{"compound": "HfAuAl", "space_group": "P63mc", "method": "r2SCAN", "theoretical density [g/cm^3]": 12.18, "decomposition energy (negative if stable) [meV/atom]": -27, "cohesive energy (E_coh) [eV/atom]": 5.10, "N(E_F) [per eV per atom]": 0.22}
{"compound": "LiCu2(BF4)F4", "space_group": "P21/c", "method": "r²SCAN+rVV10", "theoretical density [g/cm^3]": 3.82, "cohesive energy (E_coh) [eV/atom]": 4.41}
{"compound": "Th2SbTe5", "space_group": "Amm2", "method": "PBEsol", "theoretical density [g/cm^3]": 8.36, "N(E_F) [per eV per atom]": 0.39}
{"compound": "Li2SrMnF6", "space_group": "R3", "method": "r²SCAN+U", "theoretical density [g/cm^3]": 3.93, "decomposition energy (negative if stable) [meV/atom]": 57}
{"compound": "BaCaCu2Si2", "space_group": "P-3m1", "method": "r2SCAN", "theoretical density [g/cm^3]": 4.44, "decomposition energy (negative if stable) [meV/atom]": 53, "cohesive energy (E_coh) [eV/atom]": 3.90, "N(E_F) [per eV per atom]": 0.69}
{"compound": "BaCdSbH", "space_group": "P4/nmm", "method": "r²SCAN+rVV10", "theoretical density [g/cm^3]": 6.19, "cohesive energy (E_coh) [eV/atom]": 2.90}
{"compound": "stannous sulfate", "space_group": "C2/c", "method": "r²SCAN+rVV10", "theoretical density [g/cm^3]": 4.50, "cohesive energy (E_coh) [eV/atom]": 4.49, "measured": "SnSO4 (Pnma): density 4.15 g/cm³ (experimental, not X-ray)"}
{"compound": "sodium niobate", "space_group": "R3m", "method": "r²SCAN+rVV10", "theoretical density [g/cm^3]": 4.40, "cohesive energy (E_coh) [eV/atom]": 6.04, "measured": "NaNbO3 (orthorhombic, Pbcm): density 4.55 g/cm³"}